Calculated properties

1. Ti6Cd2Cu (Fmmm), under uniaxial strain of +2.25% in the [010] direction: PBEsol min. optical phonon freq. at Γ (imag. as negative) 88.51 cm⁻¹